rhombohedral KSrCaNF2 (R3m) by r²SCAN -> G 21 GPa, E-modulus 56 GPa
orthorhombic ordered Mg0.5Zn0.5S (Pna2_1) by HSE -> magnetization M 0.00 μ_B/atom
cubic Sc4P3 (I-43d) by r²SCAN -> bulk modulus 105 GPa
Mg2Zn7Sn2TeO16 (C2221) by r²SCAN -> ΔE_f -1.82 eV/atom
(10-10)-oriented hexagonal Na3RhAu2Sn3 surface (P-62m) by r²SCAN -> E_vac − E_F 3.09 eV
(130)-oriented orthorhombic Pt5In3 surface (Cmmm) by r²SCAN -> E_vac − E_F 4.53 eV
rhombohedral K2Sn2O3 (R32) by r2SCAN+rVV10 -> bulk modulus 36 GPa
(331)-oriented cubic Pb2Ac2O7 surface (Fd-3m) by r2SCAN+rVV10 (remark: may be polar) -> surface energy γ 1.29 J/m2
Mg5Mo6O15 (I-4m2) by r2SCAN, an upper bound -> potential well depth ΔE of the polar state 0.0 meV per atom, barrier height ΔE for switching the polarization from +P to −P 0.0 meV per atom
tetragonal lutetium oxyiodide (LuOI) (P4/nmm) by r²SCAN -> bulk modulus 29 GPa
trigonal In2Ge2S5 (P-3m1) by r2SCAN+rVV10 -> magnetization M 0.00 μ_B/atom
monoclinic LiZnGaS3 (Cm), P dopant on a S site by the study of a defect (r2SCAN+rVV10, against HSE06's band edges, with one trapped carrier's self-interaction removed) -> defect formation energy (DFE) with E_F at the center of the band gap, under defect-favoring growth conditions 0.45 eV
trigonal Bi2Cd3I12 (P-31m) by HSE -> calculated smallest valence-to-conduction band separation at the same k-point 3.27 eV
Zn2PCl (P41212) by HSE -> calculated electronic band gap 3.08 eV
YRhTe (F-43m) by r2SCAN+rVV10 -> magnetization M 0.00 μ_B/atom
trigonal Zr5N6 (P-3m1), compare: mixture by GGA-PBEsol -> V_0 (PBEsol) 12.00 Å3/atom, energy of formation ΔE_f (GGA-PBEsol) -1.713 eV/atom
cubic calcium metagermanate perovskite by r2SCAN+rVV10 -> G 139 GPa, E-modulus 342 GPa [experiment: CaGeO3 (perovskite, Pnma): shear modulus = 109 GPa (isotropic aggregate)]
hexagonal LaNi2 (P6_3/mmc) by r²SCAN -> magnetization M 0.00 μ_B/atom
cubic Zn3Sn5Ge2P6 (I-43m) by r²SCAN -> ΔE_f -0.18 eV/atom
monoclinic Cs3BAs2 (C2/c) by r2SCAN+rVV10 -> magnetization M 0.00 μ_B/atom
(113)-oriented tetragonal CaPd2Ga2 surface (P4/nmm) by r²SCAN -> surface energy γ 1.08 J/m2
trigonal PbPtI6 (P-31c) by r2SCAN+rVV10 -> density 6.04 g cm⁻³, E_hull (compound itself excluded from the hull) 36 meV per atom, E_coh per atom 2.59 eV/atom
monoclinic Cu2Hg2Be3SiTe8 (C2) by HSE -> calculated band gap in the presence of spin-orbit coupling 0.41 eV
orthorhombic BaSc7As4S4 (Pmmm) by r²SCAN -> density 4.38 g cm⁻³, E_coh per atom 5.19 eV/atom, N(E_F) 0.301 per eV per atom
monoclinic Cs3K(SO4)Te (P2_1/m) by HSE -> magnetization M 0.00 μ_B/atom
Ta2W2As (P4/nmm) by r²SCAN -> density 15.82 g cm⁻³, E_hull (compound itself excluded from the hull) 89 meV per atom, N(E_F) 0.30 per eV per atom
orthorhombic CsAs2S3 (Pmmn) by r2SCAN+rVV10 -> V/N 30.9 Å3/atom
orthorhombic thallium indium disulfide (TlInS2) (P2_12_12_1), Cd dopant on an In site by the study of a defect (r2SCAN+rVV10, against HSE06's band edges) -> defect formation energy (DFE) with E_F at the center of the band gap, under defect-favoring growth conditions -0.23 eV
Rb15Ag8Tb8CuCl48 (R3m) by r²SCAN -> ΔE_f -2.06 eV/atom
(001)-oriented tetragonal MgCo10Zn4Si5 surface (P4/m), slab: large by r²SCAN -> ΔE_H* (r2SCAN) -0.43 eV
monoclinic Dy2MgGeO6 (P2_1/c) by HSE (remark: without LO-TO splitting) -> highest-frequency Γ mode without LO–TO splitting 702 cm-1
Ir4Si9 (I4/m) by r²SCAN -> V/N 15.3 Å3/atom